DFT results

| Crystal | Symmetry | Case | Functional | Remark | Result |
|---|---|---|---|---|---|
| Ir2Co | C2/m | (100) surface, 4.7 Å film | SOGGA | - | near-Fermi-level density of states (DOS, window half-width ≈ 0.2 eV) 1.529 states/eV per atom; spin polarisation of the electronic states near the Fermi level -14.10 %; maximum atom-resolved spin moment 1.333 Bohr magnetons |
| SrZnGa | No. 194 | (11-20)-oriented surface, 9.1 Å slab | mBEEF | doubtful | near-Fermi-level density of states (DOS, window half-width ≈ 0.2 eV) 0.912 states/eV per atom |
| ScIBr | No. 11 | - | r²SCAN+D3(BJ) | - | near-Fermi-level density of states (DOS, window half-width ≈ 0.2 eV) 0.665 states/eV per atom |
| Pt$_{2}$SnBi | No. 187 | (11-20)-oriented surface, 10.6 Å slab | GGA-PBEsol | doubtful | near-Fermi-level density of states (DOS, window half-width ≈ 0.2 eV) 0.452 states/eV per atom |